Calculated properties

compound & space group & method & result \\
\hline
ScZr$_2$Ru$_4$Al & R$\bar{3}$m, #166 & r2SCAN meta-GGA & mean Bader basin volume (Sc) 9.7 Å³; mean Bader basin volume (Zr) 12.6 Å³; mean Bader basin volume (Ru) 21.4 Å³; mean Bader basin volume (Al) 7.7 Å³ \\
Ba$_5$Pt$_2$ & C2/c, #15 & r2SCAN meta-GGA & mean Bader basin volume (Ba) 39.4 Å³; mean Bader basin volume (Pt) 45.7 Å³ \\
Sc$_5$Ni$_4$Ga & P4/mmm, #123 & r2SCAN meta-GGA & mean Bader basin volume (Sc) 11.1 Å³; mean Bader basin volume (Ni) 20.7 Å³; mean Bader basin volume (Ga) 23.9 Å³ \\
MnIn2Cr2S6 & C2/m & r2SCAN meta-GGA & mean Bader basin volume (Mn) 11.2 Å³; mean Bader basin volume (In) 17.1 Å³; mean Bader basin volume (Cr) 10.4 Å³; mean Bader basin volume (S) 24.6 Å³ \\
Sr$_2$Ti$_2$O$_5$ & Pbam, #55 & r2SCAN+U & mean Bader basin volume (Sr) 16.0 Å³; mean Bader basin volume (Ti) 10.3 Å³; mean Bader basin volume (O) 13.3 Å³ \\
BaIn$_2$Si$_3$O$_{10}$ & P2$_1$/m, #11 & r2SCAN meta-GGA & mean Bader basin volume (Ba) 24.1 Å³; mean Bader basin volume (In) 12.0 Å³; mean Bader basin volume (Si) 2.8 Å³; mean Bader basin volume (O) 14.8 Å³ \\
Na4Np3ZrS8 & R-3m & r2SCAN meta-GGA & mean Bader basin volume (Na) 9.3 Å³; mean Bader basin volume (Np) 20.8 Å³; mean Bader basin volume (Zr) 14.1 Å³; mean Bader basin volume (S) 31.6 Å³ \\
K$_2$Ir(NH$_3$)Cl$_5$ & Pnma, #62 & r2SCAN meta-GGA & mean Bader basin volume (K) 22.1 Å³; mean Bader basin volume (Ir) 14.8 Å³; mean Bader basin volume (N) 13.5 Å³; mean Bader basin volume (H) 3.5 Å³; mean Bader basin volume (Cl) 31.4 Å³ \\